First-principles data

| Crystal | System | Method | Remark | Relaxed Ar depth below the highest host atom (negative above), for the Ar that stays [angstrom] | Distance from the Ar that stays to the nearest F atom (after relaxing) [Å] | Number of bonds of the slab remaining broken among retained atoms, after relaxation | Number of new slab bonds among the atoms that stay, after relaxing |
|---|---|---|---|---|---|---|---|
| initially bare Si(100), with buckled dimers (p(2×2)), after adding 13.5 F per nm² | one impact of a neutral 50 eV Ar atom, incident along the normal, on a line that passes 1.99 Å from F 0.9 Å above the top and 1.23 Å from F 0.2 Å below the top, slab at 0 K | r2SCAN molecular dynamics | not checked against measurements; a longer run might end differently; one trajectory, not a mean | -2.2 | 3.30 | 2 | 2 |